Within HSE, P on O's site in monoclinic HfO2 [P21/c] (on the 4e site with 3 Hf + 1 O neighbours at a mean 2.19 Å) is found to have a d_min(P–Hf), q = -1 of 2.39 angstrom and a displacement of P from the lattice site in charge state -1 of 0.91 angstrom.